Calculated properties

Q: What does HISS give for orthorhombic NaLiBeS2 (sodium lithium beryllium sulfide) in Ima2 (remark: doubtful: it includes the strain energy of another functional's geometry)?
A: The alloy formation enthalpy from the Ibam parent compounds Na2BeS2 and Li2BeS2 is 25.61 meV/atom.

Q: What does PET-OMat-S (machine-learned potential) give for monoclinic TiSnS2Te2 in C2?
A: The bulk modulus K is 5 GPa.